amorphous In₆Ge₅Se₈₉ by r2SCAN+rVV10 (remark: a learned potential made the glass) → material density 4.42 g/cm3
amorphous Zn48Sn35Ga17 oxide by r2SCAN+rVV10 (remark: a learned potential made the glass) → harmonic c_V at 500 K 0.508 kJ/(kg K), harmonic c_V at 600 K 0.523 kJ/(kg K)
amorphous 65.3In₂O₃–34.7ZnO (mol%) by r2SCAN with HSE06's shift (remark: a learned potential made the glass) → n at 633 nm 2.167
amorphous Si75Al16B9 oxynitride with 55% N by r2SCAN+rVV10 (remark: a learned potential made the glass) → mean Born charge of Al 2.77 e, mean Born charge of B 2.12 e, mean Born charge of N -2.21 e, mean Born charge of O -1.89 e, mean Born charge of Si 3.21 e
amorphous 69.1ZnO–10.9In₂O₃–10.3Ga₂O₃–9.7SnO₂ (mol%) by DFT (r2SCAN) (remark: a learned potential made the glass) → static relative permittivity 13.636
amorphous Sb₂₄Ge₂₃In₁₅Te₃₈ by r2SCAN+rVV10 (remark: a learned potential made the glass) → harmonic c_V at 500 K 0.221 kJ/(kg K), harmonic c_V at 600 K 0.222 kJ/(kg K)
amorphous Si₀.₇₅Zr₀.₂₅O₁.₆₀₇N₀.₂₆₂ by r2SCAN+rVV10 (remark: a learned potential made the glass) → material density 3.13 g/cm3
amorphous As₃₉Te₆₁ by r2SCAN+rVV10 (remark: a learned potential made the glass) → mean Born charge of As 0.91 e, mean Born charge of Te -0.58 e
W₅₀Ni₂₅P₂₅ glass by DFT (r2SCAN) (remark: a learned potential made the glass; this method failed its lab check) → thermal conductivity (electron + phonon) at 600 K 8.54 W/m-K
amorphous 86SiO₂–14TiO₂ (mol%) by r2SCAN+rVV10 (remark: a learned potential made the glass; the cells have voids) → material density 2.37 g/cm3
amorphous 71.7HfO₂–19.6BaO–8.7Al₂O₃ (mol%) by r2SCAN+rVV10 (remark: a learned potential made the glass) → harmonic c_V at 100 K 0.132 kJ/(kg K), harmonic c_V at 150 K 0.190 kJ/(kg K), harmonic c_V at 200 K 0.237 kJ/(kg K), harmonic c_V at 250 K 0.272 kJ/(kg K), harmonic c_V at 300 K 0.297 kJ/(kg K), harmonic c_V at 400 K 0.331 kJ/(kg K)
amorphous Ti₃₃.₃₃O₆₆.₆₇, Zr atom occupying a Ti site (Zr_Ti), mean of the individual site values by hybrid DFT (HSE06) (remark: this method failed its lab check; a learned potential made the glass; the carrier often lies away from the defect) → (0/-1) defect level above the top of the valence band 3.55 eV, (0/-1) defect level below the bottom of the conduction band 0.69 eV
amorphous Si₃₃.₃₃O₆₆.₆₇, As atom occupying an O site (As_O) by hybrid DFT (HSE06) (remark: this method missed its lab check; a learned potential made the glass; HSE06 spreads holes too much in silica) → standard deviation of the vertical +1 → 0 trap level above the valence band edge, taken over sites 0.75 eV, standard deviation of the vertical 0 → +1 trap level above the valence band edge, taken over sites 0.13 eV, standard deviation of the vertical 0 → -1 trap level above the valence band edge, taken over sites 0.07 eV, standard deviation of the vertical -1 → 0 trap level above the valence band edge, taken over sites 0.23 eV
amorphous C₇₂B₂₈ (ρ = 2.901 g/cm³) by r2SCAN+rVV10 (remark: a learned potential made the glass; this method failed its lab check; its conductivities tend to be low) → AF thermal conductivity at 300 K 2.05 W/m-K, thermal diffusivity coefficient at 300 K 0.882 mm²/s
amorphous Ge35Te35Se30 by r2SCAN+rVV10 (remark: a learned potential made the glass; this method failed its lab check; its conductivities tend to be low) → AF thermal conductivity at 300 K 0.139 W/m-K, thermal diffusivity coefficient at 300 K 0.110 mm²/s
amorphous C63Si37 at 2.143 g/cm³ by r2SCAN+rVV10 (remark: a learned potential made the glass; this method failed its lab check; its conductivities tend to be low) → AF thermal conductivity at 300 K 0.918 W/m-K, thermal diffusivity coefficient at 300 K 0.543 mm²/s
amorphous Ge41As28Te31 by r2SCAN+rVV10 (remark: a learned potential made the glass; this method failed its lab check; its conductivities tend to be low) → AF thermal conductivity at 300 K 0.180 W/m-K, thermal diffusivity coefficient at 300 K 0.127 mm²/s
amorphous Zr85La15 oxynitride with 20% N by r2SCAN+rVV10 (remark: a learned potential made the glass) → electronic contribution to the dielectric constant 5.25, static relative permittivity 28.2
amorphous Zr₃₃.₃₃O₆₆.₆₇, H interstitial (Hᵢ), mean of the individual site values by hybrid DFT (HSE06) (remark: this method failed its lab check; a learned potential made the glass) → (+1/-1) defect level above the top of the valence band 3.87 eV, (+1/-1) defect level below the bottom of the conduction band 1.33 eV
amorphous Nb58Ti27Ga15 oxide by r2SCAN+rVV10 (remark: a learned potential made the glass) → harmonic c_V at 500 K 0.625 kJ/(kg K), harmonic c_V at 600 K 0.648 kJ/(kg K)
amorphous La₂₀Al₂₀O₆₀, Ga atom occupying a La site (Ga_La) by hybrid DFT (HSE06) (remark: this method missed its lab check; a learned potential made the glass; only 3 of 6 sites gave a value) → standard deviation of the vertical +1 → 0 trap level above the valence band edge, taken over sites 0.20 eV
amorphous Nb39Si37Ge24 oxide by r2SCAN+rVV10 (remark: a learned potential made the glass; the cells have voids) → harmonic c_V at 500 K 0.674 kJ/(kg K), harmonic c_V at 600 K 0.707 kJ/(kg K)
amorphous Ge₃₉As₂₆Te₃₅ by DFT (r2SCAN) (remark: a learned potential made the glass) → static relative permittivity 22.001
amorphous 80HfO₂–20BaO (mol%) by r2SCAN+rVV10 (remark: a learned potential made the glass; this method failed its lab check; its conductivities tend to be low) → AF thermal conductivity at 300 K 0.690 W/m-K, thermal diffusivity coefficient at 300 K 0.301 mm²/s